Crystal  Space group  Functional  Average spin moment m_s per Mn site including the moments it induces [Bohr magnetons]
MnSe  P4/nmm  r2SCAN meta-GGA  4.65
MnAs2O6  P-31m  r²SCAN+U  5